Simulation summary

crystal  system  functional  quadrupole coupling constant CQ(²⁷Al) [MHz]  spin density integrated over the atom's Voronoi cell [electrons]
2H-aluminum nitride  Mg_Al-Mg_Al, charge -1, spin 1/2, about Cs symmetry, nucleus: Al with 4 N at 1.86 to 1.89 Å, 1.86 Å from the atom with the most spin, mean of 2 alike  r2SCAN on HSE06 geometries  2.94  -0.004